Compound & Space group & Functional & Remark & Energy of mixing from K3YCl6 and Na3YCl6 in the R-3 structure [meV/atom] \\
\hline
rhombohedral YNaK2Cl6 & R-3, #148 & hybrid DFT (HSE06) & doubtful: the cell and its end members may not have kept one structure & -6.296 \\